Relaxed structures from a DFT study of an O vacancy near the interface of monoclinic HfO2(001) on amorphous SiO2

They can include metastable forms and reference structures, such as a clean host or a free molecule. Learned potentials proposed many of the starting structures, and made any amorphous part.

A reaction's end (H3Hf50NO177Si39), relaxed in r2SCAN:
270
Lattice="11.4649 0 0 0.1224 11.5557 0 0 0 26.6217" pbc="T T T"
O 10.526 1.841 0.096
O 0.576 4.083 0.052
O 2.91 8.652 0.086
O 7.959 8.855 0.125
O 3.48 11.329 0.083
O 1.22 6.727 0.21
O 6.136 4.167 0.295
O 2.804 2.304 0.498
O 0.605 9.302 0.507
O 7.474 0.264 0.607
O 9.669 5.269 0.56
Hf 5.703 11.409 0.669
O 5.491 7.011 0.756
Hf 3.578 6.781 0.932
Hf 10.012 9.015 0.976
Hf 0.804 2.238 1.222
Hf 7.75 4.504 1.228
Hf 9.143 0.799 1.397
Hf 4.727 3.191 1.38
Hf 2.426 10.104 1.548
Hf 0.153 5.583 1.587
O 3.614 4.906 1.744
Hf 6.841 8.001 1.687
O 1.21 0.318 1.771
O 8.314 2.7 1.795
O 5.862 9.738 1.882
O 10.651 7.356 2.003
O 5.479 1.448 2.353
O 10.143 10.696 2.397
O 0.925 3.774 2.546
O 7.763 6.17 2.464
O 3.303 8.353 2.561
O 10.828 1.752 2.737
O 8.634 8.675 2.725
O 6.303 4.03 2.818
O 1.681 6.274 2.836
O 3.861 10.97 2.783
O 3.551 2.859 3.227
O 10.353 5.126 3.247
O 8.154 0.569 3.276
O 1.26 9.742 3.267
O 5.906 7.592 3.501
Hf 0.225 0.008 3.653
Hf 7.154 2.304 3.68
Hf 2.63 4.627 3.703
Hf 9.509 6.975 3.714
Hf 4.845 9.358 3.748
Hf 3.982 1.061 4.027
Hf 1.783 7.939 4.128
Hf 8.679 10.313 4.095
Hf 10.869 3.359 4.158
Hf 6.33 5.694 4.175
O 1.944 0.797 4.407
O 6.664 10.047 4.449
O 8.862 3.046 4.505
O 4.331 5.403 4.471
O 11.237 7.568 4.568
O 5.875 1.327 5.029
O 10.559 10.56 5.046
O 1.319 3.646 5.103
O 8.234 5.937 5.122
O 3.656 8.259 5.155
O 11.158 1.477 5.342
O 4.382 10.734 5.348
O 6.608 3.792 5.386
O 2.072 6.086 5.424
O 8.957 8.397 5.374
O 3.602 2.051 5.904
O 1.37 8.981 5.921
O 8.289 11.31 5.926
O 10.505 4.385 5.97
O 5.966 6.593 6.056
Hf 1.599 1.746 6.29
Hf 10.857 8.63 6.345
Hf 6.287 10.97 6.295
Hf 8.486 4.063 6.354
Hf 3.935 6.364 6.38
Hf 9.911 0.428 6.715
Hf 5.324 2.759 6.716
Hf 3.111 9.663 6.742
Hf 0.779 5.071 6.792
Hf 7.709 7.354 6.791
O 2.139 11.454 7.041
O 8.977 2.248 7.139
O 4.362 4.537 7.135
O 6.714 9.129 7.09
O 11.322 6.865 7.24
O 10.884 10.286 7.647
O 6.215 1.056 7.656
O 1.653 3.36 7.715
O 8.583 5.656 7.784
O 4.005 7.965 7.759
O 4.783 10.53 7.931
O 0.102 1.3 7.962
O 7.018 3.632 8
O 2.448 5.925 8.05
O 9.353 8.204 8.031
O 8.83 0.095 8.523
O 4.278 2.439 8.539
O 2.01 9.309 8.511
O 11.156 4.716 8.637
O 6.672 7.045 8.684
Hf 7.914 1.884 8.914
Hf 5.666 8.816 8.938
Hf 1.09 11.123 8.886
Hf 3.317 4.214 8.981
Hf 10.234 6.527 9.073
Hf 4.702 0.607 9.283
Hf 0.158 2.902 9.386
Hf 7.099 5.215 9.444
Hf 9.382 9.842 9.359
Hf 2.492 7.563 9.454
O 2.704 0.268 9.669
O 7.388 9.557 9.714
O 5.088 4.898 9.848
O 9.636 2.446 9.89
O 0.529 7.107 9.931
O 11.26 10.144 10.21
O 6.586 0.852 10.256
O 2.02 3.185 10.312
O 8.966 5.409 10.443
O 4.424 7.745 10.375
O 7.333 3.306 10.548
O 5.131 10.242 10.51
O 0.46 1.004 10.565
O 2.823 5.607 10.651
O 9.694 7.944 10.711
O 4.309 1.63 11.069
O 2.105 8.847 11.114
O 8.958 10.973 11.137
O 11.25 3.871 11.287
Hf 2.313 1.226 11.538
O 6.702 6.116 11.485
Hf 9.211 3.628 11.624
Hf 4.699 5.922 11.627
Hf 7.054 10.468 11.602
Hf 0.111 8.263 11.718
Hf 6.118 2.206 11.799
Hf 10.74 11.55 11.842
Hf 3.851 9.477 11.893
Hf 1.538 4.606 12.061
Hf 8.407 7.017 12.319
O 7.528 8.757 12.341
O 3.002 11.149 12.348
O 4.996 3.867 12.49
O 1.46 6.889 12.589
O 10.977 9.841 12.713
O 9.61 1.659 12.832
O 7.185 0.674 12.895
O 2.524 2.904 12.867
O 4.027 7.702 12.965
O 7.579 3.083 13.068
O 9.375 4.901 13.144
O 5.444 10.514 13.085
O 0.647 0.654 13.186
O 10.459 7.069 13.165
O 3.287 5.393 13.286
O 4.748 1.609 13.598
Si 3.985 3.128 13.561
Si 2.735 6.895 13.582
Si 8.213 1.715 13.676
O 0.484 4.809 13.707
Si 10.586 5.605 13.981
Si 4.988 0.06 14.229
O 7.965 6.856 14.258
O 1.577 9.829 14.267
Si 0.779 11.273 14.495
O 3.868 11.031 15.041
O 3.903 3.524 15.082
O 2.374 7.444 15.054
O 10.752 10.94 15.104
O 8.134 1.694 15.304
O 6.057 0.281 15.409
Si 1.621 8.797 15.53
O 10.421 5.492 15.601
O 8.958 8.938 15.551
O 1.474 0.425 15.733
Si 8.042 7.581 15.673
O 11.544 8.546 15.912
Si 10.332 9.639 16.002
O 6.551 7.94 16.162
Si 6.815 1.407 16.267
Si 2.875 11.145 16.295
O 5.96 2.792 16.51
Si 4.56 3.662 16.542
O 2.392 9.636 16.698
O 4.564 5.261 16.802
O 8.611 6.657 16.911
Si 9.985 5.846 17.126
O 3.477 0.35 17.515
O 4.353 7.825 17.493
O 10.198 10.143 17.516
O 3.487 3.019 17.561
O 2.17 6.287 17.603
Si 5.927 8.222 17.617
O 7.12 0.727 17.708
Si 3.785 6.324 17.774
O 11.077 6.815 17.827
O 6.332 9.754 17.928
O 9.876 4.611 18.234
Si 3.12 1.682 18.373
O 1.555 1.615 18.708
Si 0.952 6.48 18.652
Si 7.002 10.996 18.709
O 6.465 7.28 18.814
H 6.819 3.936 18.91
Si 10.049 10.517 19.064
N 6.038 4.512 19.183
H 3.99 5.971 19.176
O 10.754 0.314 19.36
O 8.456 10.664 19.366
H 5.26 3.954 19.496
O 0.66 5.13 19.504
Si 10.72 4.324 19.64
O 1.301 7.691 19.648
O 4.066 1.74 19.675
Si 0.389 1.399 19.81
Si 6.366 6.047 19.841
O 11.034 2.772 19.891
O 5.916 11.294 19.869
O 10.734 9.372 19.987
O 7.841 5.943 20.47
Si 0.727 8.903 20.523
O 1.835 10.101 20.466
Si 4.86 0.76 20.688
O 9.972 4.753 21.021
O 5.328 6.432 21.059
O 1.145 0.963 21.2
O 5.947 1.646 21.494
O 3.676 0.023 21.553
Si 8.531 5.1 21.649
Si 2.2 11.228 21.589
O 5.098 4.01 22.026
O 7.71 3.717 22.061
O 0.576 8.458 22.076
Si 6.286 2.965 22.355
Si 5.021 5.589 22.396
O 8.582 6.14 22.908
O 1.741 10.599 23.034
O 3.593 5.85 23.062
Si 0.773 9.321 23.426
O 6.108 5.849 23.573
O 6.137 2.447 23.898
Si 7.463 6.571 24.016
O 10.806 9.806 23.971
O 10.15 0.702 24.329
O 7.152 8.129 24.288
O 11.306 2.978 24.407
O 1.74 4.729 24.36
Si 3.269 5.198 24.522
O 8.305 10.395 24.494
O 3.567 1.444 24.572
O 1.364 8.384 24.6
O 10.702 5.467 24.785
Si 9.829 10.765 24.807
Si 4.857 2.438 24.879
O 4.197 3.905 24.873
Si 0.372 4.362 25.066
Si 11.131 1.607 25.198
Si 7.3 9.402 25.302
O 8.091 5.978 25.412
O 1.16 1.049 25.657
O 3.518 6.237 25.679
O 5.964 10.19 25.706
Si 9.673 6.176 25.807
Si 2.794 1.097 25.962
O 10.123 7.691 26.016
Si 1.412 8.212 26.198
O 5.241 1.836 26.357
O 9.994 10.768 26.424

A reaction's end (H3Hf50NO177Si39), relaxed in HSE06:
270
Lattice="11.4649 0 0 0.1224 11.5557 0 0 0 26.6217" pbc="T T T"
O 10.472 1.811 0.116
O 0.46 4.075 0.071
O 2.859 8.642 0.098
O 7.903 8.818 0.082
O 3.427 11.327 0.093
O 1.153 6.733 0.21
O 6.162 4.154 0.323
O 2.757 2.303 0.524
O 9.559 5.322 0.465
O 0.569 9.301 0.516
O 7.439 0.242 0.635
Hf 5.668 11.403 0.688
O 5.431 7.011 0.757
Hf 3.525 6.783 0.956
Hf 9.974 9.009 0.959
Hf 0.761 2.23 1.229
Hf 7.757 4.478 1.269
Hf 9.105 0.779 1.416
Hf 4.723 3.198 1.408
Hf 0.099 5.589 1.579
Hf 2.389 10.099 1.555
Hf 6.802 7.985 1.67
O 1.177 0.312 1.78
O 8.301 2.674 1.829
O 3.605 4.902 1.764
O 5.835 9.722 1.884
O 10.597 7.344 1.992
O 5.46 1.447 2.377
O 10.113 10.683 2.398
O 0.893 3.776 2.548
O 7.724 6.165 2.472
O 3.269 8.353 2.57
O 10.809 1.742 2.746
O 8.597 8.665 2.711
O 6.288 4.011 2.84
O 1.652 6.267 2.812
O 3.847 10.962 2.779
O 3.534 2.855 3.235
O 10.291 5.105 3.206
O 8.135 0.553 3.295
O 1.239 9.738 3.273
O 5.873 7.579 3.489
Hf 0.206 -0.001 3.658
Hf 7.138 2.285 3.699
Hf 2.607 4.619 3.694
Hf 9.476 6.968 3.706
Hf 4.827 9.347 3.746
Hf 3.963 1.051 4.034
Hf 1.759 7.928 4.13
Hf 8.658 10.293 4.101
Hf 10.85 3.352 4.159
Hf 6.305 5.689 4.18
O 1.929 0.788 4.412
O 8.85 3.036 4.512
O 4.311 5.389 4.48
O 6.646 10.029 4.457
O 11.214 7.558 4.556
O 5.855 1.313 5.042
O 10.539 10.552 5.047
O 1.301 3.636 5.105
O 8.21 5.931 5.118
O 3.636 8.25 5.159
O 11.15 1.468 5.34
O 4.372 10.722 5.345
O 6.602 3.776 5.391
O 2.059 6.077 5.406
O 8.947 8.385 5.367
O 3.593 2.044 5.907
O 1.358 8.968 5.917
O 8.278 11.294 5.927
O 10.495 4.389 5.95
O 5.952 6.595 6.05
Hf 1.591 1.739 6.287
Hf 8.48 4.055 6.347
Hf 10.849 8.621 6.339
Hf 6.278 10.964 6.294
Hf 3.924 6.359 6.372
Hf 9.902 0.416 6.714
Hf 5.316 2.751 6.722
Hf 3.104 9.655 6.743
Hf 0.772 5.064 6.789
Hf 7.698 7.348 6.791
O 2.139 11.447 7.043
O 8.972 2.235 7.13
O 4.368 4.535 7.14
O 6.717 9.125 7.1
O 11.314 6.854 7.227
O 10.881 10.276 7.644
O 6.21 1.05 7.658
O 1.657 3.353 7.719
O 8.575 5.656 7.766
O 4.003 7.959 7.765
O 4.787 10.521 7.926
O 0.108 1.288 7.953
O 7.028 3.626 7.992
O 2.451 5.918 8.028
O 9.358 8.192 8.03
O 8.831 0.081 8.52
O 4.29 2.436 8.548
O 2.015 9.305 8.504
O 11.163 4.707 8.615
O 6.674 7.037 8.677
Hf 7.919 1.873 8.902
Hf 5.676 8.809 8.934
Hf 1.1 11.117 8.88
Hf 3.333 4.213 8.97
Hf 10.239 6.512 9.064
Hf 4.708 0.596 9.289
Hf 0.171 2.893 9.379
Hf 7.118 5.208 9.431
Hf 2.501 7.555 9.447
Hf 9.389 9.832 9.359
O 2.713 0.264 9.676
O 7.402 9.533 9.731
O 9.648 2.443 9.863
O 5.113 4.902 9.855
O 0.536 7.109 9.908
O 6.594 0.848 10.247
O 11.268 10.137 10.2
O 2.041 3.18 10.319
O 8.979 5.37 10.382
O 4.438 7.742 10.385
O 7.348 3.295 10.527
O 5.147 10.231 10.499
O 0.481 0.999 10.56
O 2.85 5.605 10.616
O 9.702 7.913 10.735
O 4.332 1.611 11.082
O 2.121 8.837 11.096
O 8.986 10.948 11.138
O 11.269 3.873 11.247
Hf 2.337 1.222 11.549
O 6.74 6.134 11.529
Hf 9.233 3.634 11.579
Hf 4.736 5.932 11.613
Hf 7.073 10.462 11.596
Hf 0.13 8.249 11.701
Hf 6.14 2.208 11.79
Hf 10.774 11.529 11.837
Hf 3.86 9.47 11.888
Hf 1.582 4.59 12.02
O 3.022 11.138 12.347
Hf 8.432 7.051 12.418
O 7.535 8.772 12.397
O 5.037 3.872 12.47
O 1.485 6.859 12.541
O 11.033 9.831 12.707
O 9.655 1.651 12.778
O 7.218 0.681 12.85
O 2.579 2.909 12.887
O 7.636 3.075 13.032
O 4.013 7.717 12.995
O 9.368 4.952 13.084
O 5.447 10.529 13.052
O 0.712 0.65 13.168
O 3.311 5.391 13.248
O 10.521 7.069 13.166
O 4.787 1.633 13.636
Si 8.267 1.702 13.621
Si 4.04 3.166 13.571
O 0.497 4.769 13.633
Si 2.728 6.878 13.57
Si 10.618 5.579 13.923
Si 5.027 0.059 14.214
O 1.611 9.799 14.273
O 8.173 6.96 14.412
Si 0.851 11.268 14.476
O 2.286 7.37 15.044
O 4.074 3.684 15.064
O 10.808 11.018 15.06
O 3.938 11.062 15.083
O 8.225 1.657 15.238
O 6.18 0.189 15.314
O 10.475 5.37 15.523
Si 1.62 8.765 15.535
O 8.984 9.158 15.633
O 1.532 0.362 15.745
Si 8.337 7.67 15.835
O 11.546 8.642 15.991
Si 10.391 9.8 16.052
Si 6.928 1.297 16.191
Si 2.919 11.07 16.318
O 6.02 2.621 16.475
Si 4.664 3.513 16.55
O 6.887 7.775 16.508
O 2.497 9.534 16.665
O 9.248 6.95 17.005
O 4.929 4.983 17.14
Si 10.427 5.846 17.06
O 3.483 2.822 17.396
O 0.417 6.418 17.52
O 10.337 10.389 17.538
O 3.401 0.212 17.628
O 7.291 0.629 17.592
O 4.636 7.639 17.657
Si 6.137 8.283 17.828
O 6.337 9.866 17.91
O 10.122 4.685 18.192
Si 4.402 6.104 18.202
Si 3.077 1.615 18.369
O 2.828 5.873 18.498
O 1.51 1.659 18.728
Si 7.077 11.063 18.728
Si 1.323 6.327 18.86
H 8.84 2.028 18.975
Si 10.093 10.592 19.107
O 6.687 7.666 19.242
O 8.497 10.61 19.378
O 10.719 0.406 19.532
H 7.566 2.914 19.453
O 1.373 7.749 19.6
O 4.012 1.734 19.667
N 8.118 2.096 19.677
Si 10.714 4.405 19.703
O 0.618 5.257 19.845
Si 0.406 1.475 19.898
Si 5.965 6.36 19.901
O 10.785 9.388 19.938
O 5.967 11.389 19.855
O 11.092 2.876 20.037
O 7.147 5.294 20.237
Si 0.765 8.921 20.497
O 1.836 10.144 20.462
H 8.574 2.261 20.561
Si 4.841 0.779 20.674
O 9.655 4.861 20.838
O 1.204 1.011 21.248
O 5.207 6.697 21.312
Si 8.186 5.029 21.457
O 3.816 11.544 21.541
O 5.81 1.689 21.568
Si 2.217 11.239 21.602
O 5.111 4.127 22.012
O 0.594 8.466 22.047
O 7.668 3.647 22.188
Si 6.192 2.989 22.41
Si 4.919 5.66 22.511
O 8.167 6.287 22.501
O 1.735 10.597 23.033
O 3.455 5.788 23.12
Si 0.758 9.324 23.405
O 5.943 5.894 23.737
O 6.052 2.471 23.943
Si 7.341 6.66 23.865
O 10.777 9.805 23.924
O 7.051 8.205 24.202
O 10.122 0.68 24.328
O 11.164 2.981 24.434
O 1.702 4.582 24.417
O 8.274 10.397 24.482
O 3.516 1.446 24.607
Si 3.188 5.148 24.589
O 1.326 8.403 24.601
O 10.726 5.519 24.741
Si 9.801 10.742 24.787
Si 4.796 2.432 24.932
O 4.155 3.9 24.972
Si 0.292 4.34 25.079
O 8.156 6.054 25.124
Si 11.063 1.6 25.216
Si 7.246 9.418 25.275
O 1.109 1.089 25.676
O 3.409 6.218 25.716
Si 9.65 6.228 25.711
O 5.929 10.218 25.709
Si 2.743 1.102 25.991
O 10.116 7.726 25.987
Si 1.363 8.212 26.197
O 5.194 1.827 26.399
O 9.958 10.74 26.405

A reaction's end (H3Hf50NO177Si39), relaxed in HSE06:
270
Lattice="11.4649 0 0 0.1224 11.5557 0 0 0 26.6217" pbc="T T T"
O 10.532 1.837 0.103
O 0.573 4.083 0.057
O 2.908 8.654 0.089
O 7.965 8.855 0.121
O 3.486 11.334 0.091
O 1.229 6.731 0.222
O 6.143 4.156 0.306
O 2.808 2.308 0.505
O 0.607 9.3 0.509
O 7.48 0.273 0.607
O 9.662 5.267 0.56
Hf 5.716 11.411 0.661
O 5.488 7.019 0.758
Hf 3.578 6.785 0.931
Hf 10.017 9.014 0.975
Hf 0.81 2.238 1.226
Hf 7.749 4.5 1.241
Hf 9.143 0.803 1.405
Hf 4.726 3.193 1.389
Hf 0.149 5.587 1.593
Hf 2.426 10.105 1.553
Hf 6.839 8.007 1.685
O 1.215 0.321 1.78
O 8.318 2.7 1.807
O 3.621 4.913 1.757
O 5.861 9.744 1.882
O 10.649 7.356 2.01
O 5.476 1.452 2.356
O 10.139 10.699 2.399
O 0.92 3.778 2.548
O 7.757 6.174 2.466
O 3.296 8.356 2.563
O 10.836 1.751 2.738
O 8.635 8.674 2.722
O 6.311 4.028 2.825
O 1.677 6.271 2.842
O 3.858 10.964 2.794
O 3.548 2.859 3.225
O 10.35 5.127 3.245
O 8.155 0.568 3.276
O 1.259 9.743 3.265
O 5.902 7.593 3.493
Hf 0.226 0.005 3.654
Hf 7.155 2.3 3.683
Hf 2.629 4.627 3.701
Hf 9.508 6.973 3.714
Hf 4.844 9.357 3.747
Hf 3.977 1.061 4.031
Hf 1.777 7.939 4.131
Hf 8.676 10.312 4.098
Hf 10.867 3.359 4.162
Hf 6.326 5.697 4.178
O 1.942 0.799 4.413
O 8.862 3.046 4.511
O 4.33 5.402 4.478
O 6.663 10.045 4.453
O 11.234 7.57 4.572
O 5.869 1.331 5.031
O 10.553 10.566 5.047
O 1.312 3.649 5.106
O 8.227 5.942 5.123
O 3.648 8.264 5.155
O 11.162 1.477 5.342
O 4.387 10.732 5.349
O 6.612 3.792 5.386
O 2.075 6.086 5.422
O 8.96 8.396 5.372
O 3.601 2.055 5.899
O 1.368 8.983 5.918
O 8.288 11.314 5.92
O 10.504 4.389 5.964
O 5.964 6.601 6.05
Hf 1.6 1.75 6.288
Hf 10.858 8.634 6.343
Hf 6.289 10.974 6.292
Hf 8.487 4.066 6.35
Hf 3.936 6.368 6.376
Hf 9.908 0.433 6.715
Hf 5.322 2.766 6.716
Hf 3.109 9.668 6.742
Hf 0.776 5.076 6.792
Hf 7.705 7.36 6.792
O 2.136 11.457 7.043
O 8.976 2.25 7.141
O 4.363 4.542 7.138
O 6.715 9.134 7.094
O 11.319 6.868 7.241
O 10.879 10.291 7.646
O 6.208 1.061 7.656
O 1.648 3.365 7.716
O 8.574 5.663 7.78
O 3.998 7.971 7.757
O 4.786 10.531 7.928
O 0.104 1.301 7.959
O 7.022 3.632 7.995
O 2.45 5.926 8.044
O 9.355 8.205 8.029
O 8.827 0.096 8.518
O 4.277 2.442 8.531
O 2.01 9.315 8.508
O 11.153 4.718 8.627
O 6.668 7.048 8.675
Hf 7.911 1.884 8.908
Hf 5.665 8.818 8.933
Hf 1.087 11.125 8.88
Hf 3.316 4.215 8.974
Hf 10.232 6.525 9.067
Hf 4.699 0.61 9.279
Hf 0.152 2.905 9.384
Hf 7.095 5.218 9.44
Hf 2.484 7.564 9.449
Hf 9.376 9.845 9.359
O 2.701 0.28 9.662
O 7.385 9.56 9.717
O 5.087 4.902 9.847
O 9.633 2.448 9.887
O 0.525 7.108 9.93
O 11.252 10.155 10.205
O 6.578 0.861 10.255
O 2.011 3.196 10.311
O 8.959 5.409 10.431
O 4.416 7.754 10.371
O 7.336 3.307 10.539
O 5.131 10.243 10.507
O 0.463 1.008 10.566
O 2.826 5.61 10.643
O 9.696 7.939 10.71
O 4.306 1.64 11.057
O 2.1 8.837 11.109
O 8.957 10.97 11.136
O 11.244 3.877 11.273
Hf 2.319 1.233 11.527
O 6.7 6.125 11.476
Hf 9.209 3.63 11.612
Hf 4.697 5.931 11.616
Hf 7.053 10.47 11.599
Hf 0.108 8.259 11.714
Hf 6.113 2.216 11.794
Hf 10.742 11.547 11.84
Hf 3.844 9.479 11.886
Hf 1.533 4.611 12.05
Hf 8.401 7.023 12.326
O 7.52 8.761 12.342
O 2.989 11.147 12.326
O 4.997 3.88 12.483
O 1.455 6.877 12.583
O 10.988 9.84 12.705
O 9.6 1.656 12.825
O 7.174 0.682 12.889
O 2.526 2.912 12.86
O 4.014 7.698 12.954
O 7.583 3.083 13.054
O 9.359 4.914 13.126
O 5.431 10.526 13.08
O 0.632 0.645 13.197
O 10.456 7.067 13.166
O 3.283 5.388 13.276
O 4.752 1.63 13.579
Si 3.983 3.15 13.551
Si 2.729 6.888 13.574
Si 8.207 1.717 13.667
O 0.468 4.801 13.689
Si 10.575 5.598 13.969
Si 4.983 0.083 14.213
O 7.961 6.863 14.264
O 1.574 9.823 14.269
Si 0.759 11.255 14.497
O 2.369 7.438 15.042
O 3.845 11.097 15.019
O 3.917 3.533 15.074
O 10.735 10.914 15.103
O 8.124 1.698 15.293
O 6.048 0.292 15.395
Si 1.636 8.796 15.53
O 10.414 5.464 15.586
O 8.979 8.902 15.593
O 1.437 0.399 15.748
Si 8.05 7.557 15.692
O 0.106 8.556 15.948
Si 10.342 9.627 16.026
O 6.568 7.931 16.19
Si 6.813 1.405 16.26
Si 2.865 11.152 16.283
O 5.959 2.787 16.517
Si 4.558 3.651 16.541
O 2.438 9.627 16.675
O 4.565 5.243 16.824
O 8.61 6.606 16.91
Si 9.989 5.804 17.115
O 3.451 0.344 17.515
O 3.483 2.999 17.547
O 4.368 7.804 17.508
O 10.208 10.15 17.531
O 2.183 6.272 17.631
Si 5.934 8.218 17.636
O 7.121 0.716 17.693
Si 3.797 6.308 17.799
O 11.085 6.771 17.806
O 6.325 9.753 17.94
O 9.886 4.575 18.226
Si 3.108 1.675 18.372
O 1.547 1.622 18.716
Si 0.948 6.46 18.656
Si 7.003 10.998 18.707
O 6.478 7.294 18.84
H 6.821 3.98 18.855
Si 10.048 10.521 19.076
N 6.05 4.528 19.199
H 4.003 5.965 19.202
O 10.75 0.316 19.372
O 8.454 10.669 19.364
H 5.282 3.958 19.507
O 0.652 5.116 19.513
Si 10.716 4.306 19.642
O 4.056 1.73 19.671
O 1.266 7.676 19.651
Si 0.39 1.392 19.821
O 11.037 2.763 19.916
Si 6.365 6.059 19.86
O 5.927 11.309 19.868
O 10.725 9.377 20.003
O 7.829 5.96 20.507
Si 0.713 8.891 20.531
O 1.831 10.075 20.469
Si 4.855 0.758 20.685
O 9.953 4.742 21.009
O 5.31 6.437 21.062
O 1.151 0.94 21.199
O 3.677 0.004 21.54
O 5.927 1.651 21.499
Si 2.204 11.205 21.585
Si 8.526 5.092 21.659
O 5.105 4.02 22.034
O 7.707 3.709 22.067
O 0.566 8.448 22.083
Si 6.281 2.965 22.359
Si 5.02 5.596 22.402
O 8.596 6.123 22.921
O 1.751 10.579 23.029
O 3.594 5.848 23.07
Si 0.775 9.313 23.427
O 6.114 5.871 23.565
O 6.13 2.444 23.899
Si 7.473 6.577 24.012
O 10.815 9.812 23.972
O 10.164 0.702 24.337
O 7.171 8.135 24.28
O 11.308 2.977 24.416
O 1.74 4.724 24.365
Si 3.267 5.194 24.526
O 8.316 10.398 24.49
O 3.564 1.445 24.579
O 1.361 8.384 24.607
O 10.703 5.463 24.795
Si 9.838 10.767 24.807
Si 4.853 2.438 24.88
O 4.196 3.903 24.872
Si 0.373 4.361 25.073
Si 11.138 1.608 25.208
Si 7.312 9.405 25.297
O 8.094 5.987 25.41
O 1.168 1.063 25.674
O 3.514 6.228 25.684
O 5.978 10.191 25.702
Si 9.673 6.172 25.81
Si 2.804 1.103 25.973
O 10.13 7.681 26.029
Si 1.413 8.211 26.203
O 5.231 1.835 26.358
O 9.996 10.763 26.423
